Calculated properties

Q: What does r²SCAN give for Al_Ni at the NiSi₂(111) (Si-terminated)/TiN(111) (Ti-terminated) coincidence interface (A = 0.88 nm² per solute, coincidence lattice of 7:12 surface meshes, azimuthal rotation 10.9°, TiN strained by -2.8% and -2.8%) (remark: not checked against measurements; an idealized interface, with no sites tried inside the TiN; the conductor would break within itself first)?
A: The free-surface segregation energy (substitutional, bulk NiSi₂ reference, solute on the NiSi₂ fracture face, negative = binding) is -0.88 eV.